First-principles data

Hf5NiSb3 (#193) / r2SCAN / shear modulus: 66 GPa / Young's modulus: 170 GPa